DFT results

Q: What does PBEsol on HSE06 geometries give for a substitutional carbon impurity at the oxygen site adjacent to lithium in an interstitial position in m-hafnium dioxide (charge 0, spin 1/2, on the O site with 4 Hf at a mean 2.20 Å, about C1 symmetry, nucleus: O with 4 Hf at 2.16 to 2.28 Å, 2.64 Å from the atom with the most spin)?
A: The ¹⁷O A_iso is -8.73 MHz, the electron–nuclear dipolar coupling constant T for ¹⁷O (A∥ = A_iso + 2T) is -5.90 MHz and the spin-up minus spin-down electron count in the atom's Voronoi cell is 0.036 electrons.